Calculated properties

When W2TiVO8 (Cm) is calculated with r²SCAN, the density of states within about 0.4 eV of the Fermi energy is 0.276 states/eV per atom.

We ran r²SCAN on HfO9Pb3TiZr (P3m1) ((0001) biaxial strain, ε = -1%) and found that its calculated E_gap is 3.2 eV.

When CuP2 (copper phosphide) (P2_1/c) is calculated with HSE06, the calculated smallest valence-to-conduction band gap at the same k-point is 1.588 eV.

We ran rev-vdW-DF2 on ordered GeS0.25Se0.75 (Pm) ((001) biaxial strain, ε = +2%) and found that its a is 4.460 Å, its length of lattice vector b is 3.919 Å, its lattice parameter c is 10.84 Å, its mass per unit volume is 4.905 g/cm³, its ⟨dNN⟩ is 2.539 Å and its minimum first-shell distance around S is 2.427 Å.

When cubic PbHfO3 (Pm-3m) (started as Pmmm) is calculated with MACE-MPA-0 (machine-learned potential), the formation energy is -2.7 eV/atom.

When Al2SnO5 (aluminum tin oxide) (P-1) (+1.6% equibiaxial strain in (001), other strain components zero) is calculated with PBE, the strain energy is 4.790 meV per atom and the average of the two in-plane principal stresses (tension taken as positive) is 4.497 GPa.

We ran PBE+U on InO10Se2V2 (P1) and found that its maximum atom-resolved spin moment is 1.880 μ_B.

When Sr2NbSnO6 (P4/mmm) is calculated with MACE-MPA-0 (machine-learned potential), the frequency of the lowest Γ-point optical mode (negative values denote imaginary frequencies) is -140.7 cm-1.

When ordered W0.25Mo0.75S2 (P-6m2) (ε_[11-20] = -0.75%, uniaxial) is calculated with LDA (remark: doubtful), the electron band mass is 0.57 m0.

When TiMo2N3 (titanium molybdenum nitride) (P-6m2) is calculated with RPBE, the density of states within about 0.4 eV of the Fermi energy is 0.448 states/eV per atom.

When CsInNb2O7 (cesium indium niobium oxide) (P4/mmm) is calculated with PBEsol (remark: doubtful: the gap is so narrow that the bands may be crossed or inverted), the calculated smallest valence-to-conduction band gap at the same k-point is 0.032 eV.

We ran LDA on a 2D form of TiO2 (titanium oxide) and found that its ⟨dNN⟩ is 1.947 Å, its distance between the outermost atomic planes is 1.908 Å, its a is 2.939 Å and its average distance from the O site to its 3 nearest neighbors is 1.947 Å.

When Ir2NiCu intermetallic (I4/mmm) is calculated with PBE, the formation energy is 0.2 eV/atom.

When low quartz (O2Si) is calculated with PBEsol, the frequency of the lowest Γ-point optical mode (negative values denote imaginary frequencies) is 121.3 cm-1, the ⟨ε∞⟩ is 2.481, the zero-frequency electronic refractive index (directional average) is 1.575 and the optical anisotropy Δn (ne − no) is 0.010. Experiment gives O2Si (P3221) an electronic permittivity of 2.4 (α-quartz), a refractive index of 1.547 (low-temperature quartz, at 589 nm, mean index) and a size of the birefringence of 0.009 (quartz (amethyst), single crystal).

When alpha-BiFeO3 ((0001) biaxial strain, ε = +0.75%) is calculated with r²SCAN, the electron band mass is 4.13 m0.

We ran PBE0@PBE on ordered Si0.5Ge0.5 (C2/c) and found that its calculated E_gap is 1.6 eV. Experiment gives Si0.5Ge0.5 (alloy, amorphous) an optical gap of 1.43 eV (film, hydrogenated a-Si,Ge:H, about 50 at.% Ge, magnetron sputtered, Tauc plot).